Computed values

SiO2 on Si(001) under 1.5% biaxial compression, Si atom (bonded to 4 Si at 2.33 to 2.34 Å; 2.6 Å from the defect's centre; 8.9 Å into the Si from the interface) at interstitial H (charge -1; 9.0 Å into the Si from the interface) in a stack by PBEsol ΔSCF on HSE06 geometries (remark: atoms' shifts narrowly missed their lab check; one small model of the interface; the frozen core made Si's shifts 12% too large in test molecules) → defect-induced shift in the Si 2p binding energy of the same atom -0.50 eV, Si 2p binding-energy shift excluding final-state screening, vs. the same atom with no defect -0.46 eV, final-state relaxation contribution to the Si 2p BE shift vs. the same atom with no defect -0.04 eV